{"compound": "TaNbP2", "space_group": "Cm", "system": "(010) surface, 6.7 Å film", "method": "r2SCAN+rVV10", "work function [eV]": 4.9}
{"compound": "InSbTe₂Se", "system": "isolated sheet", "method": "DFT-PBE", "VBM depth below vacuum [eV]": 5.2}